Within DFT (PBEsol), AlInTe3 (No. 9) (remark: doubtful) is found to have a directionally averaged hole effective mass (harmonic mean) of 0.310 m_0. alpha-PbO2-type GeO2 (Pbcn) was studied in PBEsol0, where its calculated bandgap energy equals 4.60 eV. In experiments on GeO2 (rutile, P42/mnm), the band gap is 4.68 eV. Within DFT (PBEsol), the (001) surface of MnB (Cmcm) (8.8 Å film) is found to have a workfunction of 4.63 eV. Within DFT (PBEsol), a neutral Fe-on-Pt antisite defect (Fe_Pt) in PtCo4Fe3 (No. 139) (32-atom host supercell) is found to have a N(E) within ~0.4 eV of EF of 0.815 states/eV per atom, an electron spin polarization in an energy window around EF of -51.82 %, a total magnetic moment per cell of 63.79 μB and a largest single-site spin moment (m_max) of 2.847 μB.